Calculated properties

| Formula | Space group | Case | Method | μ(Os) at the nearest site to the fault plane [μB] | Local magnetic moment on Os in the bulk-like region away from the fault [μB] |
|---|---|---|---|---|---|
| Au | No. 225 | osmium replacing gold at the intrinsic stacking fault on the (111) plane | DFT (r2SCAN) | 1.09 | 1.11 |